Calculated properties

mBJ gives ordered Sn0.5GeSi1.5N4 (space group C2) (+2% biaxial strain in the (001) plane) (remark: doubtful) a directional harmonic mean hole mass ⟨1/mh*⟩⁻¹ of 1.633 m_e. DFT (LDA) predicts that CN2Ti3 (space group P-3m1) (+1.5% biaxial strain in the (0001) plane, other dimensions held) has a density of electronic states g(E) within roughly 0.2 eV on either side of the Fermi level of 0.387 states/eV per atom, an E(ε) − E(0) of 8.989 meV/atom and a mean biaxial stress (tension positive) of 10.47 GPa.